DFT results

formula & case & functional & remark & trap energy E$_{T}$ − E$_{V}$ for the +2/+1 transition, with E$_{V}$ of 4H-SiC [eV] \\
\hline
Si vacancy with added 4 H near the interface of SiO2 on the polar faces of 4H-SiC & 0.7 Å inside 4H-SiC from interface 1, SiO$_{2}$/4H-SiC on the (0001) Si face & HSE06 & one site in one model; a metastable level; a broken-symmetry spin state; its depth differs with its charge; this method missed its lab check & 0.88 \\